Crystal & Space group & Theory & Calculated min. direct gap [eV] \\
\hline
tetragonal ordered Al$_{2}$Ge$_{0.5}$Si$_{0.5}$Te & I$\bar{4}$2m & DFT-HSE06 & 1.81 \\